According to r2SCAN, amorphous Ca₀.₅Ti₀.₅O₁.₀₉N₀.₂₇ deposited on 4H-SiC (remark: a learned potential made the glass) has an insulator density of 3.153 g cm⁻³ and an optical permittivity of the dielectric of 4.083.
According to r2SCAN, amorphous Al₀.₆Ga₀.₄O₁.₂₉N₀.₁₄ deposited on 4H-SiC (remark: a learned potential made the glass) has an insulator density of 3.603 g cm⁻³ and an optical permittivity of the dielectric of 3.002.
According to r2SCAN, amorphous Ta₀.₇Si₀.₃O₂.₃₅ deposited on 4H-SiC (remark: a learned potential made the glass) has an insulator density of 5.440 g cm⁻³ and an optical permittivity of the dielectric of 3.288.
According to r2SCAN, amorphous Hf0.5Mg0.5O0.91N0.39 on 4H-SiC (remark: a learned potential made the glass) has an insulator density of 6.970 g cm⁻³ and an optical permittivity of the dielectric of 4.348.
According to r2SCAN, amorphous Si₀.₈Hf₀.₂O₁.₇₁N₀.₁₉ deposited on GaN (remark: a learned potential made the glass) has an insulator density of 3.435 g cm⁻³ and an optical permittivity of the dielectric of 2.557.
According to r2SCAN, amorphous Si0.8Al0.2O0.76N0.76 on 4H-SiC (remark: a learned potential made the glass) has an insulator density of 2.576 g cm⁻³ and an optical permittivity of the dielectric of 2.961.
At the r2SCAN level, amorphous Ga₀.₆Si₀.₄O₁.₀₃N₀.₄₄ deposited on GaN (remark: a learned potential made the glass) shows an insulator density of 3.767 g cm⁻³ and an optical permittivity of the dielectric of 3.192.
At the r2SCAN level, amorphous P₀.₈B₀.₂O₁.₆₇N₀.₄₂ deposited on 4H-SiC (remark: a learned potential made the glass) shows an insulator density of 2.026 g cm⁻³ and an optical permittivity of the dielectric of 2.231.
At the r2SCAN level, amorphous P0.6Sc0.4O2.1 on GaN (remark: a learned potential made the glass) shows an insulator density of 2.367 g cm⁻³ and an optical permittivity of the dielectric of 2.433.
According to r2SCAN, amorphous Si₀.₆Nb₀.₄O₂.₂ deposited on InP (remark: a learned potential made the glass; this method failed its lab check) has an insulator density of 2.787 g cm⁻³ and an optical permittivity of the dielectric of 2.722.
At the r2SCAN level, amorphous La₀.₆Hf₀.₄O₁.₇ deposited on Si₃Ge (remark: a learned potential made the glass; this method failed its lab check) shows an insulator density of 7.207 g cm⁻³ and an optical permittivity of the dielectric of 4.134.
According to r2SCAN, amorphous Hf₀.₉La₀.₁O₁.₉₅ deposited on GaN (remark: a learned potential made the glass) has an insulator density of 8.592 g cm⁻³ and an optical permittivity of the dielectric of 4.111.